r2SCAN + SOC predicts that p-type conduction in Hf2TiNi2Pd2As4 (Pm, No. 6) (remark: The undoped crystal's own electrons and holes change the coefficient by 10 μV/K or more up to 10²⁰ per cm³ at 300 K, up to 10²¹ at 600 K and up to 10²¹ at 900 K, and the second set's often at heavier doping and lower temperature too. Those values, of which some even have their sign reversed, hang on the overlap, and on giving electrons and holes the same relaxation time. r2SCAN can close a real gap. HSE06 gives these bands no gap) has an absolute Seebeck coefficient S(T = 600 K) at doping level N = 1e+18 cm⁻³ of 0 μV K⁻¹, an absolute Seebeck coefficient S(T = 600 K) at doping level N = 1e+19 cm⁻³ of 1 μV K⁻¹, an absolute Seebeck coefficient S(T = 600 K) at doping level N = 1e+20 cm⁻³ of 11 μV K⁻¹ and an absolute Seebeck coefficient S(T = 600 K) at doping level N = 1e+21 cm⁻³ of 49 μV K⁻¹.
r2SCAN + SOC predicts that p-type conduction in hexagonal cupric sulfide (remark: The undoped crystal's own electrons and holes change the coefficient by 10 μV/K or more up to 10²¹ per cm³ at 300 K, up to 10²¹ at 600 K and up to 10²¹ at 900 K, and the second set's often at heavier doping and lower temperature too. Those values hang on the overlap, and on giving electrons and holes the same relaxation time. r2SCAN can close a real gap. HSE06 gives these bands no gap) has an absolute Seebeck coefficient S(T = 600 K) at doping level N = 1e+18 cm⁻³ of 16 μV K⁻¹, an absolute Seebeck coefficient S(T = 600 K) at doping level N = 1e+19 cm⁻³ of 16 μV K⁻¹, an absolute Seebeck coefficient S(T = 600 K) at doping level N = 1e+20 cm⁻³ of 16 μV K⁻¹ and an absolute Seebeck coefficient S(T = 600 K) at doping level N = 1e+21 cm⁻³ of 14 μV K⁻¹.
HSE06 + SOC predicts that p-type conduction in MgPt(BO3)2 (R-3, No. 148) has an absolute Seebeck coefficient S(T = 600 K) at doping level N = 1e+18 cm⁻³ of 811 μV K⁻¹, an absolute Seebeck coefficient S(T = 600 K) at doping level N = 1e+19 cm⁻³ of 613 μV K⁻¹, an absolute Seebeck coefficient S(T = 600 K) at doping level N = 1e+20 cm⁻³ of 415 μV K⁻¹ and an absolute Seebeck coefficient S(T = 600 K) at doping level N = 1e+21 cm⁻³ of 218 μV K⁻¹.
HSE06 + SOC predicts that electrons as charge carriers in Ag9GaS6 (P1, No. 1) has an absolute Seebeck coefficient S(T = 600 K) at doping level N = 1e+18 cm⁻³ of -347 μV K⁻¹, an absolute Seebeck coefficient S(T = 600 K) at doping level N = 1e+19 cm⁻³ of -166 μV K⁻¹ and an absolute Seebeck coefficient S(T = 600 K) at doping level N = 1e+20 cm⁻³ of -53 μV K⁻¹.
r2SCAN + SOC predicts that electrons as charge carriers in cubic lead titanium oxide (Pm-3m, No. 221) has an absolute Seebeck coefficient S(T = 600 K) at doping level N = 1e+18 cm⁻³ of -747 μV K⁻¹, an absolute Seebeck coefficient S(T = 600 K) at doping level N = 1e+19 cm⁻³ of -548 μV K⁻¹, an absolute Seebeck coefficient S(T = 600 K) at doping level N = 1e+20 cm⁻³ of -350 μV K⁻¹ and an absolute Seebeck coefficient S(T = 600 K) at doping level N = 1e+21 cm⁻³ of -155 μV K⁻¹.
r2SCAN + SOC gives p-type conduction in Ba3MgSi2O8 (P-3, No. 147) (remark: The holes are so heavy that they may hop rather than move in bands, which the calculation assumes) an absolute Seebeck coefficient S(T = 600 K) at doping level N = 1e+18 cm⁻³ of 792 μV K⁻¹, an absolute Seebeck coefficient S(T = 600 K) at doping level N = 1e+19 cm⁻³ of 594 μV K⁻¹, an absolute Seebeck coefficient S(T = 600 K) at doping level N = 1e+20 cm⁻³ of 396 μV K⁻¹ and an absolute Seebeck coefficient S(T = 600 K) at doping level N = 1e+21 cm⁻³ of 202 μV K⁻¹.
r2SCAN + SOC predicts that electrons in LiNO3 (R-3c) has an absolute Seebeck coefficient S(T = 600 K) at doping level N = 1e+18 cm⁻³ of -792 μV K⁻¹, an absolute Seebeck coefficient S(T = 600 K) at doping level N = 1e+19 cm⁻³ of -594 μV K⁻¹, an absolute Seebeck coefficient S(T = 600 K) at doping level N = 1e+20 cm⁻³ of -396 μV K⁻¹ and an absolute Seebeck coefficient S(T = 600 K) at doping level N = 1e+21 cm⁻³ of -200 μV K⁻¹.
r2SCAN + SOC predicts that electrons as charge carriers in Hg5Se4S (R3m, No. 160) (remark: The undoped crystal's own electrons and holes change the coefficient by 10 μV/K or more up to 10¹⁸ per cm³ at 300 K, up to 10¹⁹ at 600 K and up to 10¹⁹ at 900 K, and the second set's often at heavier doping and lower temperature too. Those values hang on the overlap, and on giving electrons and holes the same relaxation time. r2SCAN can close a real gap. HSE06 gives these bands no gap) has an absolute Seebeck coefficient S(T = 600 K) at doping level N = 1e+18 cm⁻³ of -70 μV K⁻¹, an absolute Seebeck coefficient S(T = 600 K) at doping level N = 1e+19 cm⁻³ of -87 μV K⁻¹ and an absolute Seebeck coefficient S(T = 600 K) at doping level N = 1e+20 cm⁻³ of -46 μV K⁻¹.
HSE06 + SOC predicts that p-type conduction in pyrochlore Sn2Ta2O7 (remark: The holes are so heavy that they may hop rather than move in bands, which the calculation assumes) has an absolute Seebeck coefficient S(T = 600 K) at doping level N = 1e+18 cm⁻³ of 827 μV K⁻¹, an absolute Seebeck coefficient S(T = 600 K) at doping level N = 1e+19 cm⁻³ of 628 μV K⁻¹, an absolute Seebeck coefficient S(T = 600 K) at doping level N = 1e+20 cm⁻³ of 430 μV K⁻¹ and an absolute Seebeck coefficient S(T = 600 K) at doping level N = 1e+21 cm⁻³ of 229 μV K⁻¹.
r2SCAN + SOC gives electrons as charge carriers in AuInSnSe3 (Cmcm, No. 63) (remark: The undoped crystal's own electrons and holes change the coefficient by 10 μV/K or more up to 10¹⁹ per cm³ at 600 K and up to 10¹⁹ at 900 K, and the second set's often at heavier doping and lower temperature too. Those values hang on the gap, and on giving electrons and holes the same relaxation time. r2SCAN usually makes a gap too narrow. HSE06 gives these bands a gap of 0.63 eV) an absolute Seebeck coefficient S(T = 600 K) at doping level N = 1e+18 cm⁻³ of -131 μV K⁻¹, an absolute Seebeck coefficient S(T = 600 K) at doping level N = 1e+19 cm⁻³ of -350 μV K⁻¹, an absolute Seebeck coefficient S(T = 600 K) at doping level N = 1e+20 cm⁻³ of -196 μV K⁻¹ and an absolute Seebeck coefficient S(T = 600 K) at doping level N = 1e+21 cm⁻³ of -65 μV K⁻¹.
HSE06 + SOC gives electrons in Zr2TiNi4Sb4 (I-42m) an absolute Seebeck coefficient S(T = 600 K) at doping level N = 1e+18 cm⁻³ of -594 μV K⁻¹, an absolute Seebeck coefficient S(T = 600 K) at doping level N = 1e+19 cm⁻³ of -432 μV K⁻¹, an absolute Seebeck coefficient S(T = 600 K) at doping level N = 1e+20 cm⁻³ of -243 μV K⁻¹ and an absolute Seebeck coefficient S(T = 600 K) at doping level N = 1e+21 cm⁻³ of -98 μV K⁻¹.
r2SCAN + SOC gives p-type conduction in Ba2ZnBi2 (Ibam, No. 72) (remark: The undoped crystal's own electrons and holes change the coefficient by 10 μV/K or more up to 10²⁰ per cm³ at 300 K, up to 10²⁰ at 600 K and up to 10²⁰ at 900 K, and the second set's often at heavier doping and lower temperature too. Those values hang on the overlap, and on giving electrons and holes the same relaxation time. r2SCAN can close a real gap. HSE06 gives these bands no gap) an absolute Seebeck coefficient S(T = 600 K) at doping level N = 1e+18 cm⁻³ of 20 μV K⁻¹, an absolute Seebeck coefficient S(T = 600 K) at doping level N = 1e+19 cm⁻³ of 24 μV K⁻¹, an absolute Seebeck coefficient S(T = 600 K) at doping level N = 1e+20 cm⁻³ of 58 μV K⁻¹ and an absolute Seebeck coefficient S(T = 600 K) at doping level N = 1e+21 cm⁻³ of 40 μV K⁻¹.